Computed values

| compound | space group | theory | formation energy [eV/atom] |
|---|---|---|---|
| Pd4CuGaAs | #123 | r2SCAN | -0.42 |
| Ra2ZnSb2 | #72 | r²SCAN+rVV10 | -0.97 |
| RbC4N5 | #14 | r2SCAN | 0.14 |
| Ag3ReCl2F6 | C2/m | r2SCAN | -1.60 |
| AgAu2Sn4 | #166 | r2SCAN | -0.04 |
| Ag4Br2ClF2 | C2/m | r2SCAN | -0.79 |
| ordered BaIrGe0.5Si0.5 | #99 | r²SCAN+rVV10 | -0.74 |
| Ga2TeSe2 | #9 | r²SCAN+rVV10 | -0.57 |
| LaIrPdGe2 | #129 | r2SCAN | -0.89 |
| BaPt4Ga6 | P-6m2 | r2SCAN | -0.74 |
| CsAm(SO4)2 | #147 | r2SCAN | -2.10 |
| RbCu2TaTe4 | #40 | r²SCAN+rVV10 | -0.53 |
| Cs2Al2ZrMo6O24 | #2 | r2SCAN | -2.48 |
| ZrNiPdZn | #216 | r2SCAN | -0.49 |
| La2Pt6GaSi | #59 | r2SCAN | -1.08 |
| CsLa2CuTeS3 | #63 | r²SCAN+rVV10 | -1.85 |
| CaY2Pd3Al3 | #38 | r2SCAN | -0.83 |
| Hf3Co4Si4 | Immm | r2SCAN | -0.74 |
| MnInCl3 | #12 | r²SCAN+U+rVV10 | -1.34 |
| ZnMnF6 | #163 | r²SCAN+U | -2.57 |
| Y5PdIn4 | #123 | r2SCAN | -0.67 |
| ScNi2Sb | #194 | r2SCAN | -0.60 |
| C8H16N2O12Se2V2 | #2 | r²SCAN+rVV10 | -0.80 |
| YScI4 | P2/m | r²SCAN+rVV10 | -1.35 |